Computed values

r2SCAN+rVV10 with HSE06 band edges predicts that the tetragonal SrHCl(001)/hexagonal WSe2(0001) heterointerface has a valence-band offset (SrHCl minus WSe2) of -1.85 eV and a conduction-band offset (SrHCl minus WSe2) of 1.77 eV.
HSE06 with spin-orbit coupling where it matters, at 300 K predicts that Ba6SbP3 in P21/m has an electron density-of-states effective mass (HSE06) of 0.58 m_0.
r2SCAN with HSE06 band edges predicts that ZrC on GaAs(110) (remark: this method failed a lab check: a barrier's change between two contacts on one III–V crystal; this method failed a lab check: a barrier's change between two nitrides or other such compounds on Si or Ge) has an n-type Schottky barrier of 0.424 eV and a p-type Schottky barrier of 0.801 eV.
r2SCAN+rVV10 with HSE06 band edges predicts that P213 RuSi(100) on P2/c ZnWO4(010) has a valence-band offset (RuSi minus ZnWO4) of 3.68 eV and a conduction-band offset (RuSi minus ZnWO4) of 0.0266 eV.
r2SCAN+rVV10 gives cubic Ge(111) covered by orthorhombic SrGd2O4(001) a work of separation of 1.28 J/m², a shortest interatomic distance across the interface of 1.85 angstrom and an interfacial dipole shift of -1.32 eV.
r2SCAN+rVV10 with HSE06 band edges gives P63/mmc Lu(10-10) on P42/nmc ZrO2(001), fit 2 (remark: this method failed a lab check: a barrier's change between two metals on one substrate) an n-type Schottky barrier of 1.07 eV and a p-type Schottky barrier of 4.62 eV.
r2SCAN+rVV10 with HSE06 band edges predicts that C2/m Sc2Si2O7(010) on Fd-3m Si(111), fit 3 has a valence-band offset (Sc2Si2O7 minus Si) of -4.20 eV and a conduction-band offset (Sc2Si2O7 minus Si) of 1.08 eV.
r2SCAN+rVV10 gives the 2D heterostructure CaFI/PtTe2 an E_bind of 11.1 meV/Å^2, an interlayer spacing of 3.82 angstrom and a dipole-induced potential step at the interface of -0.156 eV.
r2SCAN+rVV10 gives monoclinic LaNbO4(010) covered by tetragonal WSi2(110) (remark: this method failed a lab check: work of separation) a work of separation of 1.13 J/m².
r2SCAN+rVV10 with HSE06 band edges gives the orthorhombic SiB3(110)/cubic GaAs(110) heterointerface a valence-band offset (SiB3 minus GaAs) of -0.600 eV and a conduction-band offset (SiB3 minus GaAs) of 0.284 eV.
r2SCAN+rVV10 predicts that rhombohedral Ge4As2Te7(0001) covered by cubic Fe3Al(111) has a shortest interatomic distance across the interface of 2.52 angstrom and an interfacial dipole shift of -0.599 eV.
r2SCAN+rVV10 predicts that orthorhombic RuSb2(110) covered by trigonal HfS2(0001) has a work of separation of 0.341 J/m², a shortest interatomic distance across the interface of 3.01 angstrom and an interfacial dipole shift of 0.951 eV.
r2SCAN+rVV10 with HSE06 band edges gives the rhombohedral Al2O3(11-23)/cubic BN(100) heterointerface a valence-band offset (Al2O3 minus BN) of -3.13 eV and a conduction-band offset (Al2O3 minus BN) of -0.722 eV.
a dielectric-dependent hybrid+SOC predicts that LaGa0.5Sc0.5O3/Y0.5Bi0.5LuO3 on BaTiO3(001) has a valence-band offset (LaGa0.5Sc0.5O3 minus Y0.5Bi0.5LuO3) of -1.07 eV, a calculated band gap of LaGa0.5Sc0.5O3 of 6.51 eV and a calculated band gap of Y0.5Bi0.5LuO3 of 4.01 eV.
r2SCAN+rVV10 gives tetragonal AuI(001) covered by cubic LaPd3(100) a shortest interatomic distance across the interface of 2.86 angstrom and an interfacial dipole shift of 0.489 eV.
r2SCAN+rVV10 gives cubic V(100) covered by cubic Na(100) a work of separation of 0.980 J/m², a shortest interatomic distance across the interface of 3.23 angstrom and a contact potential across the interface of -1.14 eV.
r2SCAN+rVV10 with HSE06 band edges gives the CoSi2(110)/monolayer WS2 junction (remark: this method failed a lab check: a barrier's change between two contacts, against spectra) an n-type Schottky barrier of 0.846 eV and a p-type Schottky barrier of 1.22 eV.
r2SCAN+rVV10 predicts that hexagonal MoSe2(0001) covered by rhombohedral RbHoO2(0001) has a work of separation of 0.329 J/m², a shortest interatomic distance across the interface of 3.70 angstrom and an interfacial dipole shift of -2.91 eV.
r2SCAN+rVV10 gives P63/mmc Lu(0001) on Fm-3m Ag(111) a work of separation of 2.74 J/m², a shortest interatomic distance across the interface of 2.75 angstrom and a contact potential across the interface of -0.832 eV.
r2SCAN+rVV10 predicts that trigonal BaZnO2(10-10) covered by hexagonal ZrTe(11-20) has a shortest interatomic distance across the interface of 1.95 angstrom and an interfacial dipole shift of 0.492 eV.
r2SCAN+rVV10 gives monoclinic HgCdO2(100) covered by cubic Pt(111), coincidence cell 2 a shortest interatomic distance across the interface of 2.06 angstrom and an interfacial dipole shift of 0.909 eV.
r2SCAN+rVV10 predicts that orthorhombic Y3GaO6(110) covered by cubic Cu(100) has a shortest interatomic distance across the interface of 2.10 angstrom and an interfacial dipole shift of 1.69 eV.
r2SCAN with hybrid band edges predicts that Hf0.6Mg0.4O1.6 on top of 4H-SiC (remark: a learned potential made the glass) has a valence-band offset (4H-SiC minus Hf0.6Mg0.4O1.6) of 2.30 eV.
r2SCAN+rVV10 gives cubic SrTiO3(100) covered by tetragonal TiAl(110) (remark: this method failed a lab check: work of separation) a work of separation of 2.44 J/m².